DFT results

[LAK on r²SCAN geometries] InGaZnO4 (amorphous), O atom (bonded to 2 In and 1 Ga; 2.67 Å from the defect) at an O vacancy holding one H (charge +1; as H on metal; the missing O was bonded to 1 In, 2 Ga and 1 Zn; nearest metals Ga at 1.8 Å, Zn at 2.1 Å, In at 2.3 Å, Ga at 2.3 Å and Ga at 3.4 Å) (remark: such values missed their lab check; a learned potential made the glass): oxygen-17 quadrupolar coupling C_Q = 4.77 MHz